Computed values

1. triclinic Ag2CoAlF7 (P-1): r²SCAN+U shifted to the HSE06 gap direct absorption edge (α = 1 μm⁻¹) 4.34 eV, calculated absorption edge offset above E$_{g}$ 1.08 eV, direct absorption edge (α = 10 μm⁻¹) 6.65 eV, absorption coefficient at 589 nm from direct transitions 0.00 per μm, ideal PCE at 0.5 μm absorber thickness (direct transitions only) 0.2 %
2. Ca$_{2}$LaSbN (P4/mmm, No. 123): r²SCAN electronic density of states at the Fermi level N(E$_{F}$) 0.43 per eV per atom
3. Ti$_{5}$MoIr$_{4}$ (P4/mmm, No. 123): r²SCAN V/N 15.0 Å3/atom
4. Zn$_{5}$Ga (Cmmm, No. 65): r²SCAN electronic density of states at the Fermi level N(E$_{F}$) 0.30 per eV per atom
5. EuThGe2O7 (C2): r²SCAN number of 5f electrons per thorium atom in filled states 0.6, centre of gravity of the occupied Th 5f states with respect to the Fermi energy -5.91 eV, number of 4s electrons per germanium atom in filled states 0.5, centre of gravity of the occupied Ge 4s states with respect to the Fermi energy -10.99 eV, number of 4p electrons per germanium atom in filled states 1.0, centre of gravity of the occupied Ge 4p states with respect to the Fermi energy -8.00 eV
6. triclinic C15H17AgN2O2S (P-1, No. 2): r²SCAN+rVV10 n-type DOS effective mass 6.7 m_0, effective density of states in the conduction band at room temperature 4.4e+20 cm^-3, ΔE to next CB 0.10 eV, effective mass of holes 5.4 m_0, m*$_{DOS}$,h 5.1 m_0, valence band effective density of states N$_{v}$ at room temperature 2.9e+20 cm^-3
7. ZnCr(BO3)2 (R-3): r²SCAN+U EFG V$_{zz}$ (Zn) -2.02 ×10²¹ V/m², zinc electric field gradient (EFG) asymmetry parameter 0.00, abs(C$_{Q}$) for Zn 5.97 MHz, highest ν$_{NQR}$(Zn) 1.79 MHz, EFG V$_{zz}$ (Cr) 8.16 ×10²¹ V/m², chromium electric field gradient (EFG) asymmetry parameter 0.00
8. Y$_{3}$MoB$_{7}$ (Cmcm, No. 63): r²SCAN C44 165 GPa, C55 184 GPa, C66 157 GPa